* SnTeSe in P21/m: rev-vdW-DF2 cell volume per atom 30.1 Å^3/atom
* CaCu2O2 in I41/amd: r²SCANh cell volume per atom 13.0 Å^3/atom
* HoGaBr6 in P-1, no spin: r²SCAN+rVV10 cell volume per atom 33.4 Å^3/atom
* Mg5CBi2 in C2/c: r²SCAN+rVV10 cell volume per atom 23.0 Å^3/atom
* ThTcCo in Imma: r2SCAN cell volume per atom 18.1 Å^3/atom
* Al10Ge2O19 in Cmc21: r2SCAN cell volume per atom 11.2 Å^3/atom
* FeNb2O7 in C2/c: r²SCAN+U+rVV10 cell volume per atom 11.3 Å^3/atom
* Bi3NbO5 in P-1: r²SCAN+rVV10 cell volume per atom 17.5 Å^3/atom